TASK on r²SCAN geometries gives Ti-substituted InAs (F-43m, 3.12% Ti occupancy on the In site, 5.6×10²⁰ cm⁻³) (neutral-dopant supercell, cell held at the pristine r2SCAN+rVV10 lattice, point symmetry -42m at the site, spin-orbit coupling omitted) (remark: not checked against measurements; another form is close in energy, and other methods may prefer it) a mag. moment/dopant of 1 Bohr magnetons, a Ti magnetic moment of 1.00 Bohr magnetons and a magnetic moment on the neighbours of Ti of -0.15 Bohr magnetons.
LAK on r²SCAN geometries gives cubic SrTiO3 (Pm-3m) doped with Ce on 6.25% of the Sr sites (1.0×10²¹ cm⁻³) (neutral dopants on a regular lattice, r2SCAN cell of the dopant-free crystal, SOC off) (remark: not checked against measurements; forms that distort the whole host were lower) a mag. moment/dopant of 0.95 Bohr magnetons, a Ce magnetic moment of 0.98 Bohr magnetons and a magnetic moment on the neighbours of Ce of -0.01 Bohr magnetons.
DFT (r2SCAN) predicts that cubic SrTiO3 (Pm-3m) doped with Ta on 12.5% of the Ti sites (2.1×10²¹ cm⁻³) (periodic array of neutral dopants, at the undoped r2SCAN lattice, site symmetry m-3m) (remark: not checked against measurements; forms that distort the whole host were lower; the moment in the relaxation may come from a coarse k-mesh) has a mag. moment/dopant of 0.88 Bohr magnetons.